First-principles data

Compound & Case & Theory & Remark & Longest Ta–Br bond in the adsorbed species [Å] \\
\hline
TaBr5* on Si-terminated TaSi2(10-12) precovered by CH3* at 6.5 nm⁻² & 1.53 nm² cell & rev-vdW-DF2 & the surface itself rearranges & 2.52 \\